Relaxed structures from a DFT study of these cases:
- an As vacancy with added F near the interface of Al2O3 on Ga-terminated GaAs(001)
- an As vacancy near the interface of Al2O3 on Ga-terminated GaAs(001)

They can include metastable forms and reference structures, such as a clean host or a free molecule. Learned potentials proposed many of the starting structures, and made any amorphous part.

A periodic cell (Al56As48FGa56H2O95, charge -1), relaxed in r2SCAN:
258
Lattice="11.3358 0 0 0 11.3358 0 -0.0466 0.1965 31.2178" pbc="T T T"
O 1.738 4.087 0.242
Ga 8.662 8.694 0.163
Ga 2.571 8.819 0.237
Ga 8.162 2.743 0.267
Ga 5.789 5.498 0.328
Ga 0.126 11.252 0.313
Ga 5.264 0.467 0.497
Ga 2.86 2.905 0.989
As 9.815 4.287 1.382
As 1.259 7.147 1.467
As 7.059 7.262 1.477
As 4.097 10.053 1.705
As 9.892 10.056 1.736
As 1.333 1.33 1.908
As 6.964 1.454 1.871
As 4.367 4.439 1.96
Ga 8.454 5.735 2.918
Ga 11.218 2.956 3.002
Ga 2.687 5.84 3.043
Ga 5.606 8.598 3.004
Ga 11.296 8.528 3.051
Ga 8.447 0.041 3.2
Ga 5.698 2.954 3.334
Ga 2.776 11.345 3.301
As 1.325 4.343 4.45
As 9.851 7.116 4.433
As 9.842 1.556 4.51
As 4.154 7.225 4.456
As 6.994 9.955 4.521
As 4.198 1.502 4.613
As 7.134 4.421 4.56
As 1.317 9.917 4.583
Ga 11.252 0.088 5.924
Ga 2.737 2.943 5.949
Ga 11.249 5.727 5.912
Ga 5.587 5.795 5.881
Ga 8.439 8.526 5.894
Ga 5.607 0.055 5.989
Ga 8.485 2.96 5.987
Ga 2.792 8.584 5.985
As 7.038 1.512 7.338
As 4.191 4.363 7.328
As 1.343 7.149 7.329
As 7.002 7.164 7.311
As 9.842 9.983 7.32
As 1.334 1.494 7.355
As 9.858 4.369 7.402
As 4.203 9.981 7.402
Ga 8.455 0.094 8.749
Ga 2.767 0.071 8.778
Ga 5.587 2.898 8.757
Ga 11.253 2.914 8.776
Ga 2.749 5.754 8.759
Ga 8.365 5.79 8.849
Ga 5.647 8.535 8.85
Ga 11.296 8.595 8.762
As 4.172 1.496 10.184
As 9.866 1.469 10.203
As 7.011 4.239 10.207
As 1.363 4.312 10.153
F 6.996 7.128 10.246
As 4.087 7.194 10.198
As 9.901 7.18 10.172
As 1.349 10.012 10.222
As 7.036 10.072 10.167
Ga 11.315 5.76 11.544
Ga 5.716 5.902 11.501
Ga 8.355 8.528 11.543
Ga 5.627 0.1 11.593
Ga 8.402 2.823 11.627
Ga 2.767 2.931 11.588
Ga 11.27 0.079 11.663
Ga 2.737 8.589 11.681
As 9.879 4.314 12.909
As 4.192 4.391 12.901
As 1.373 1.535 13.042
As 9.841 9.942 13.02
As 4.252 10.023 13.041
As 6.983 1.447 13.121
As 1.318 7.118 13.07
As 6.978 7.266 13.135
Ga 8.483 5.752 14.262
Ga 2.878 0.16 14.421
Ga 5.464 2.964 14.373
Ga 11.264 2.982 14.423
Ga 2.789 5.673 14.419
Ga 11.285 8.598 14.483
Ga 8.436 11.291 14.483
Ga 5.533 8.611 14.633
As 6.983 4.424 15.581
As 9.864 1.482 15.792
As 9.835 7.042 15.829
As 1.577 9.966 15.77
As 1.351 4.31 15.945
As 3.99 7.158 15.906
As 4.114 1.649 15.979
As 7.083 9.96 16.104
Ga 8.216 2.879 16.883
Ga 0.22 0.191 16.962
Ga 5.623 5.799 17.049
Ga 5.803 0.401 17.214
Ga 0.162 5.976 17.311
Ga 8.206 8.019 17.338
Ga 2.374 2.722 17.584
Ga 2.656 8.554 17.645
O 6.979 1.782 17.896
O 0.909 7.674 17.906
O 6.669 7.145 17.955
H 5.039 4.738 18.067
O 1.28 1.242 18.186
O 11.158 10.412 18.425
O 8.704 3.688 18.451
O 4.316 8.397 18.647
O 4.781 11.224 18.688
Al 11.113 8.704 18.802
O 11.253 5.088 18.923
O 9.434 8.007 18.862
O 2.814 3.884 18.997
O 2.304 9.985 19.221
Al 7.545 2.441 19.497
Al 5.824 7.626 19.532
Al 1.114 11.298 19.544
Al 10.027 3.879 19.67
Al 3.997 9.754 19.777
Al 5.214 0.784 20.098
O 6.392 3.783 20.088
Al 4.388 4.048 20.06
Al 1.386 4.751 20.108
O 4.933 6.071 20.223
O 6.924 0.753 20.322
O 9.128 2.317 20.321
O 0.336 3.171 20.347
O 1.888 6.598 20.275
O 7.348 6.919 20.405
O 6.079 9.306 20.448
Al 8.889 7.693 20.576
O -0.012 8.6 20.585
O 4.357 2.23 20.68
Al 7.234 5.208 20.804
O 10.9 11.289 20.772
O 9.05 4.92 20.857
O 1.859 0.888 21.001
Al 3.472 6.7 21.031
O 8.744 9.371 21.117
O 3.821 8.454 21.164
Al 7.338 10.503 21.201
O 4.285 11.015 21.183
O 3.096 4.657 21.265
Al 9.742 1.132 21.355
Al 0.585 7.077 21.402
Al 10.414 9.806 21.584
Al 0.903 2.213 21.664
O 0.321 5.295 21.654
Al 3.395 1.185 21.813
O 9.895 7.139 22.049
O 8.573 0.248 22.23
Al 5.022 9.287 22.23
Al 10.001 5.265 22.387
O 6.766 5.216 22.526
O 10.776 1.847 22.623
O 2.167 2.75 22.814
O 6.474 10.336 22.843
O 3.548 6.554 22.909
Al 2.983 4.49 23.022
O 1.058 7.688 23.014
O 6.036 7.879 23.028
O 6.679 2.117 23.258
O 9.029 3.858 23.312
Al 5.393 6.192 23.316
O 10.756 9.695 23.32
O 3.989 0.859 23.457
Al 7.238 3.802 23.503
O 4.632 4.373 23.614
O 3.73 9.412 23.603
Al 7.66 0.352 23.753
Al 10.653 7.623 23.819
Al 2.655 7.923 23.786
Al 9.847 2.459 24.002
O 10.641 5.828 24.025
Al 7.135 8.869 24.079
O 1.494 0.696 24.278
Al 5.339 1.628 24.269
Al 0.381 10.677 24.468
Al 3.082 10.9 24.456
Al 1.544 2.58 24.607
O 2.031 4.45 24.554
O 8.246 10.195 24.569
O 8.773 7.813 24.676
O 8.764 1.398 24.839
O 11.163 3.088 24.961
O 1.761 9.697 25.015
O 5.301 6.289 25.072
O 6.42 0.504 25.206
O 6.821 4.216 25.152
Al 5.01 4.458 25.401
Al 10.872 4.808 25.397
O 4.685 2.651 25.519
O 2.329 7.189 25.466
Al 9.481 9.386 25.501
O 11.019 8.173 25.566
O 6.111 8.962 25.617
O 10.608 10.782 25.821
O 3.985 11.398 25.939
Al 2.247 5.466 26.014
Al 1.334 8.467 26.226
O 9.391 5.131 26.326
Al 5.854 7.339 26.335
Al 7.794 1.152 26.416
O 2.033 2.311 26.371
Al 5.648 10.529 26.371
Al 8.962 7.101 26.495
Al 3.706 1.734 26.604
O 3.757 4.868 26.64
Al 7.606 4.571 26.711
O 0.628 5.237 26.735
O 7.339 6.508 26.813
O 7.922 2.783 27.037
O 8.872 8.912 27.092
O 4.614 7.236 27.579
Al 10.541 11.091 27.55
O 6.687 11.492 27.607
O 2.087 9.017 27.75
O 9.08 0.69 27.796
Al 0.864 2.303 27.768
O 6.048 4.528 27.79
O 4.828 9.84 27.847
O 0.705 0.557 28.012
O 10.674 3.163 27.985
O 9.947 6.919 27.988
Al 10.4 5.177 28.096
O 4.352 1.68 28.22
Al 4.507 5.541 28.257
Al 9.014 2.652 28.427
Al 3.744 8.537 28.388
O 11.008 9.699 28.502
O 8.624 4.517 28.738
Al 9.654 8.549 28.764
Al 4.824 11.312 28.777
Al 1.423 10.351 28.917
O 1.863 2.843 29.113
O 3.022 5.395 29.099
Al 7.69 11.455 29.219
Al 6.946 4.856 29.287
O 3.018 11.295 29.288
Al 3.135 1.722 29.537
O 0.096 5.345 29.578
O 5.675 6.028 29.727
O 8.424 9.841 29.705
Al 1.712 4.581 29.788
O 8.282 1.847 29.872
O 3.513 8.486 30.065
O 6.008 11.446 30.083
H 10.776 0.949 30.384
O 9.78 7.723 30.462
O 1.17 10.138 30.698
O 6.899 4.218 30.917
O 3.943 1.972 31.055
Ga 10.855 6.257 31.143

A periodic cell (Al56As48FGa56H2O95, net moment 1 μB), relaxed in r2SCAN:
258
Lattice="11.3358 0 0 0 11.3358 0 -0.0466 0.1965 31.2178" pbc="T T T"
Ga 8.652 8.693 0.157
Ga 2.562 8.817 0.231
Ga 8.152 2.741 0.26
O 1.719 4.084 0.252
Ga 5.782 5.503 0.32
Ga 0.12 11.254 0.306
Ga 5.26 0.47 0.492
Ga 2.851 2.902 0.985
As 9.805 4.289 1.373
As 1.25 7.148 1.468
As 7.052 7.263 1.48
As 4.091 10.053 1.696
As 9.884 10.056 1.728
As 1.325 1.328 1.908
As 6.954 1.46 1.875
As 4.358 4.442 1.95
Ga 8.45 5.735 2.908
Ga 11.21 2.967 2.983
Ga 2.684 5.841 3.036
Ga 11.285 8.533 3.042
Ga 5.594 8.603 2.996
Ga 8.441 0.037 3.189
Ga 5.688 2.967 3.329
Ga 2.777 11.343 3.289
As 1.317 4.347 4.442
As 9.843 7.116 4.428
As 9.835 1.563 4.489
As 4.151 7.225 4.458
As 6.984 9.955 4.515
As 4.191 1.505 4.605
As 7.126 4.432 4.561
As 1.317 9.917 4.568
Ga 11.249 0.096 5.89
Ga 2.723 2.942 5.937
Ga 5.584 5.804 5.894
Ga 11.277 5.766 5.907
Ga 8.434 8.529 5.886
Ga 5.628 0.085 5.98
Ga 8.453 2.935 5.969
Ga 2.754 8.555 5.98
As 1.325 1.491 7.348
As 9.875 4.345 7.341
As 4.178 4.366 7.314
As 4.18 10 7.345
As 9.834 9.996 7.258
As 7.048 1.506 7.371
As 1.307 7.184 7.377
As 7.004 7.17 7.356
Ga 5.591 2.932 8.748
Ga 2.761 5.774 8.749
Ga 2.787 0.086 8.773
Ga 11.259 2.933 8.775
Ga 8.415 5.708 8.764
Ga 5.574 8.591 8.781
Ga 8.493 11.37 8.803
Ga 11.186 8.676 8.86
As 1.377 4.327 10.141
As 4.188 1.518 10.171
As 9.84 1.545 10.189
As 6.99 4.328 10.203
As 9.835 7.091 10.162
As 4.17 7.172 10.195
As 1.434 9.998 10.214
As 6.969 10.023 10.155
F 9.88 9.972 10.231
Ga 8.528 8.69 11.515
Ga 5.604 0.09 11.593
Ga 2.731 2.898 11.585
Ga 8.395 2.886 11.633
Ga 11.294 5.729 11.551
Ga 5.614 5.803 11.633
Ga 11.199 11.341 11.569
Ga 2.799 8.585 11.686
As 4.14 4.343 12.938
As 9.887 4.311 12.94
As 1.332 1.496 13.009
As 1.316 7.128 13.036
As 7.016 7.297 12.991
As 6.989 1.45 13.092
As 4.253 10.035 13.057
As 9.868 9.972 13.127
Ga 8.466 5.784 14.23
Ga 2.858 0.175 14.426
Ga 5.479 2.944 14.396
Ga 11.283 2.961 14.432
Ga 2.767 5.7 14.442
Ga 11.303 8.577 14.53
Ga 8.419 11.315 14.536
Ga 5.564 8.588 14.583
As 6.98 4.448 15.558
As 9.864 1.5 15.81
As 9.823 7.032 15.829
As 1.583 9.966 15.78
As 1.349 4.31 15.949
As 4 7.19 15.88
As 4.106 1.646 15.98
As 7.065 9.948 16.102
Ga 8.208 2.907 16.888
Ga 0.213 0.19 16.978
Ga 5.61 5.811 17.041
Ga 5.796 0.4 17.226
Ga 0.155 5.972 17.323
Ga 8.199 8.015 17.351
Ga 2.37 2.72 17.603
Ga 2.637 8.585 17.691
O 6.978 1.788 17.88
O 0.897 7.676 17.903
H 5.019 4.746 18.035
O 6.657 7.146 17.952
O 1.282 1.234 18.19
O 11.158 10.404 18.428
O 8.687 3.708 18.455
O 4.305 8.393 18.641
O 4.77 11.235 18.693
Al 11.096 8.697 18.812
O 11.245 5.084 18.926
O 9.421 7.999 18.866
O 2.816 3.884 19
O 2.309 9.979 19.222
Al 7.531 2.434 19.496
Al 5.809 7.616 19.538
Al 1.109 11.289 19.558
Al 10.017 3.876 19.674
Al 4.014 9.751 19.788
Al 5.197 0.791 20.111
O 6.376 3.778 20.081
Al 4.376 4.047 20.081
Al 1.375 4.751 20.124
O 4.91 6.058 20.217
O 6.91 0.757 20.313
O 9.123 2.306 20.301
O 0.33 3.167 20.346
O 1.873 6.6 20.279
O 7.332 6.91 20.403
O 6.064 9.308 20.428
Al 8.872 7.685 20.584
O -0.025 8.599 20.59
O 4.341 2.233 20.697
Al 7.225 5.197 20.806
O 10.889 11.282 20.77
O 9.039 4.912 20.86
O 1.849 0.881 21.004
Al 3.457 6.696 21.038
O 8.728 9.365 21.114
O 3.825 8.447 21.162
Al 7.323 10.501 21.197
O 4.273 11.015 21.188
O 3.072 4.655 21.272
Al 9.73 1.129 21.351
Al 0.568 7.074 21.41
Al 10.396 9.803 21.59
Al 0.891 2.209 21.667
O 0.306 5.29 21.655
Al 3.378 1.186 21.829
O 9.882 7.133 22.05
O 8.558 0.245 22.222
Al 5.009 9.279 22.248
Al 9.987 5.258 22.394
O 6.751 5.207 22.523
O 10.761 1.845 22.619
O 2.16 2.738 22.816
O 6.462 10.329 22.837
O 3.536 6.552 22.912
Al 2.969 4.484 23.03
O 1.044 7.682 23.02
O 6.028 7.872 23.028
O 6.667 2.109 23.257
O 9.016 3.851 23.312
Al 5.382 6.185 23.321
O 10.744 9.69 23.323
O 3.978 0.848 23.465
Al 7.225 3.794 23.504
O 4.62 4.369 23.615
O 3.716 9.404 23.607
Al 7.65 0.345 23.752
Al 10.641 7.617 23.828
Al 2.64 7.917 23.797
Al 9.835 2.453 24.003
O 10.629 5.821 24.027
Al 7.13 8.857 24.083
O 1.482 0.688 24.28
Al 5.33 1.619 24.274
Al 0.37 10.669 24.473
Al 3.07 10.892 24.465
Al 1.533 2.57 24.613
O 2.018 4.441 24.558
O 8.237 10.187 24.563
O 8.763 7.806 24.677
O 8.752 1.391 24.838
O 11.152 3.08 24.962
O 1.75 9.688 25.02
O 5.289 6.283 25.075
O 6.412 0.495 25.208
O 6.808 4.209 25.152
Al 4.997 4.452 25.404
Al 10.863 4.8 25.4
O 4.674 2.645 25.519
O 2.316 7.181 25.473
Al 9.469 9.382 25.504
O 11.007 8.168 25.572
O 6.103 8.954 25.617
O 10.596 10.778 25.824
O 3.976 11.39 25.946
Al 2.236 5.458 26.018
Al 1.322 8.46 26.235
O 9.381 5.125 26.328
Al 5.844 7.332 26.338
Al 7.783 1.149 26.418
O 2.023 2.305 26.375
Al 5.639 10.52 26.373
Al 8.952 7.094 26.498
Al 3.698 1.728 26.607
O 3.746 4.86 26.646
Al 7.595 4.566 26.708
O 0.617 5.23 26.739
O 7.329 6.501 26.814
O 7.915 2.78 27.038
O 8.859 8.906 27.094
O 4.602 7.229 27.581
Al 10.532 11.088 27.552
O 6.674 11.489 27.61
O 9.068 0.684 27.801
Al 0.856 2.297 27.773
O 6.042 4.522 27.794
O 2.08 9.011 27.756
O 4.824 9.832 27.851
O 0.696 0.552 28.016
O 10.667 3.158 27.989
O 9.938 6.913 27.991
Al 10.394 5.171 28.097
O 4.346 1.677 28.222
Al 4.502 5.533 28.26
Al 9.007 2.651 28.428
Al 3.738 8.531 28.391
O 11 9.694 28.502
O 8.622 4.512 28.747
Al 9.646 8.544 28.761
Al 4.823 11.309 28.774
Al 1.416 10.349 28.914
O 1.853 2.835 29.122
O 3.031 5.375 29.122
Al 7.685 11.452 29.217
Al 6.945 4.858 29.286
O 3.015 11.288 29.291
Al 3.13 1.716 29.537
O 0.094 5.344 29.578
O 5.681 6.037 29.725
O 8.416 9.838 29.706
Al 1.706 4.572 29.795
O 8.276 1.844 29.876
O 3.508 8.473 30.07
O 6.003 11.446 30.085
H 10.765 0.955 30.386
O 9.773 7.721 30.464
O 1.162 10.137 30.697
O 6.889 4.219 30.919
O 3.934 1.97 31.058
Ga 10.849 6.258 31.134

A periodic cell (Al56As48FGa56H2O95, net moment 1 μB), relaxed in r2SCAN:
258
Lattice="11.3358 0 0 0 11.3358 0 -0.0466 0.1965 31.2178" pbc="T T T"
O 1.73 4.097 0.25
Ga 8.661 8.705 0.156
Ga 2.572 8.829 0.23
Ga 8.16 2.753 0.258
Ga 5.786 5.51 0.319
Ga 0.125 11.26 0.305
Ga 5.265 0.477 0.49
Ga 2.86 2.912 0.983
As 9.814 4.297 1.376
As 1.257 7.158 1.461
As 7.058 7.272 1.473
As 4.096 10.063 1.702
As 9.891 10.064 1.733
As 1.332 1.338 1.904
As 6.963 1.465 1.868
As 4.366 4.45 1.953
Ga 8.453 5.746 2.905
Ga 11.217 2.969 2.987
Ga 2.685 5.851 3.03
Ga 11.296 8.538 3.042
Ga 5.606 8.609 2.993
Ga 8.447 0.052 3.19
Ga 5.698 2.967 3.324
Ga 2.776 11.355 3.293
As 1.324 4.354 4.441
As 9.85 7.126 4.426
As 4.154 7.234 4.446
As 9.843 1.567 4.501
As 6.994 9.965 4.513
As 4.197 1.514 4.605
As 7.134 4.432 4.553
As 1.317 9.927 4.576
Ga 11.251 0.1 5.913
Ga 2.736 2.956 5.938
Ga 11.248 5.738 5.902
Ga 5.587 5.807 5.871
Ga 8.44 8.537 5.885
Ga 5.609 0.066 5.977
Ga 8.486 2.971 5.976
Ga 2.792 8.592 5.974
As 1.334 1.505 7.345
As 7.039 1.522 7.329
As 4.192 4.374 7.319
As 1.343 7.159 7.319
As 7.002 7.176 7.303
As 9.843 9.994 7.312
As 9.858 4.378 7.393
As 4.201 9.995 7.39
Ga 8.456 0.104 8.745
Ga 2.766 0.085 8.775
Ga 5.589 2.91 8.75
Ga 11.254 2.923 8.773
Ga 2.751 5.765 8.754
Ga 8.365 5.802 8.846
Ga 5.644 8.551 8.84
Ga 11.297 8.606 8.757
As 1.365 4.322 10.144
As 4.176 1.508 10.174
As 9.867 1.48 10.196
As 7.015 4.249 10.199
As 4.09 7.209 10.187
As 9.902 7.191 10.163
As 1.35 10.023 10.214
As 7.035 10.08 10.158
F 7 7.134 10.257
Ga 11.317 5.771 11.545
Ga 5.722 5.919 11.507
Ga 8.354 8.536 11.547
Ga 5.628 0.113 11.595
Ga 8.405 2.835 11.634
Ga 2.77 2.943 11.591
Ga 11.272 0.089 11.669
Ga 2.741 8.602 11.685
As 9.884 4.326 12.906
As 4.196 4.406 12.893
As 1.375 1.546 13.037
As 4.255 10.035 13.036
As 9.841 9.953 13.015
As 6.986 1.459 13.116
As 1.321 7.13 13.062
As 6.979 7.281 13.138
Ga 8.49 5.763 14.271
Ga 2.881 0.171 14.431
Ga 5.463 2.977 14.382
Ga 11.27 2.996 14.431
Ga 2.796 5.69 14.431
Ga 11.286 8.609 14.49
Ga 8.438 11.3 14.494
Ga 5.534 8.627 14.646
As 6.982 4.44 15.575
As 9.868 1.496 15.787
As 9.84 7.055 15.829
As 1.578 9.973 15.766
As 1.357 4.323 15.946
As 3.987 7.186 15.905
As 4.115 1.661 15.978
As 7.084 9.971 16.107
Ga 8.219 2.897 16.887
Ga 0.222 0.202 16.969
Ga 5.619 5.816 17.052
Ga 5.809 0.418 17.226
Ga 0.167 5.991 17.321
Ga 8.205 8.024 17.349
Ga 2.374 2.733 17.599
Ga 2.642 8.591 17.692
O 6.988 1.796 17.889
O 0.904 7.693 17.907
H 5.028 4.748 18.046
O 6.664 7.156 17.954
O 1.285 1.248 18.184
O 8.708 3.707 18.447
O 11.164 10.419 18.422
O 4.317 8.411 18.64
O 4.781 11.25 18.69
Al 11.101 8.713 18.811
O 11.256 5.099 18.922
O 9.426 8.013 18.865
O 2.82 3.897 18.996
O 2.316 9.994 19.215
Al 7.543 2.448 19.5
Al 5.818 7.633 19.539
Al 1.115 11.304 19.553
Al 10.029 3.889 19.672
Al 4.021 9.768 19.785
Al 5.208 0.806 20.109
O 6.39 3.794 20.08
Al 4.385 4.062 20.074
Al 1.385 4.765 20.12
O 4.918 6.073 20.215
O 6.92 0.771 20.317
O 9.131 2.325 20.311
O 0.339 3.181 20.343
O 1.883 6.615 20.277
O 7.339 6.926 20.404
O 6.074 9.323 20.43
Al 8.88 7.699 20.584
O -0.017 8.614 20.588
O 4.351 2.248 20.692
Al 7.235 5.213 20.805
O 10.897 11.296 20.767
O 9.049 4.93 20.855
O 1.858 0.896 20.998
Al 3.466 6.711 21.036
O 8.738 9.379 21.114
O 3.833 8.462 21.159
Al 7.333 10.515 21.198
O 4.281 11.031 21.185
O 3.081 4.669 21.267
Al 9.74 1.142 21.352
Al 0.578 7.088 21.407
Al 10.405 9.817 21.589
Al 0.9 2.222 21.663
O 0.316 5.305 21.652
Al 3.387 1.202 21.825
O 9.891 7.148 22.049
O 8.57 0.256 22.224
Al 5.019 9.293 22.245
Al 9.997 5.273 22.39
O 6.762 5.221 22.523
O 10.773 1.857 22.619
O 2.17 2.751 22.812
O 6.471 10.343 22.838
O 3.545 6.565 22.909
Al 2.979 4.496 23.026
O 1.054 7.696 23.017
O 6.037 7.886 23.027
O 6.676 2.122 23.255
O 9.026 3.864 23.308
Al 5.391 6.199 23.319
O 10.753 9.704 23.322
O 3.988 0.862 23.462
Al 7.235 3.807 23.502
O 4.629 4.383 23.612
O 3.726 9.418 23.605
Al 7.659 0.358 23.752
Al 10.65 7.63 23.825
Al 2.649 7.93 23.794
Al 9.845 2.467 24.001
O 10.638 5.835 24.025
Al 7.139 8.87 24.082
O 1.492 0.702 24.278
Al 5.339 1.633 24.272
Al 0.379 10.683 24.472
Al 3.079 10.906 24.462
Al 1.542 2.584 24.61
O 2.028 4.453 24.554
O 8.246 10.201 24.563
O 8.772 7.819 24.676
O 8.762 1.405 24.837
O 11.161 3.094 24.96
O 1.759 9.701 25.018
O 5.298 6.296 25.073
O 6.421 0.509 25.206
O 6.817 4.223 25.15
Al 5.006 4.465 25.402
Al 10.871 4.814 25.398
O 4.683 2.659 25.517
O 2.325 7.194 25.47
Al 9.478 9.395 25.503
O 11.016 8.181 25.57
O 6.112 8.967 25.616
O 10.605 10.791 25.823
O 3.985 11.404 25.943
Al 2.244 5.471 26.015
Al 1.331 8.473 26.233
O 9.39 5.138 26.326
Al 5.852 7.345 26.337
Al 7.792 1.161 26.416
O 2.032 2.318 26.373
Al 5.648 10.534 26.371
Al 8.961 7.106 26.497
Al 3.707 1.742 26.605
O 3.754 4.873 26.642
Al 7.603 4.578 26.707
O 0.626 5.243 26.737
O 7.338 6.514 26.813
O 7.923 2.792 27.036
O 8.869 8.919 27.093
O 4.611 7.241 27.579
Al 10.54 11.1 27.552
O 6.682 11.502 27.609
O 9.076 0.696 27.799
Al 0.864 2.31 27.77
O 6.049 4.535 27.791
O 2.088 9.023 27.755
O 4.831 9.844 27.847
O 0.704 0.565 28.015
O 10.675 3.171 27.986
O 9.947 6.926 27.989
Al 10.401 5.183 28.095
O 4.353 1.689 28.22
Al 4.508 5.545 28.257
Al 9.015 2.662 28.426
Al 3.746 8.543 28.389
O 11.008 9.707 28.502
O 8.629 4.524 28.744
Al 9.655 8.556 28.76
Al 4.83 11.321 28.772
Al 1.424 10.361 28.913
O 1.861 2.847 29.12
O 3.034 5.391 29.115
Al 7.692 11.464 29.216
Al 6.951 4.869 29.284
O 3.022 11.3 29.289
Al 3.137 1.728 29.535
O 0.1 5.354 29.577
O 5.683 6.045 29.724
O 8.424 9.85 29.706
Al 1.713 4.585 29.792
O 8.283 1.856 29.873
O 3.52 8.488 30.069
O 6.01 11.456 30.083
H 10.768 0.961 30.387
O 9.78 7.732 30.463
O 1.17 10.147 30.696
O 6.898 4.23 30.917
O 3.941 1.98 31.057
Ga 10.854 6.267 31.133
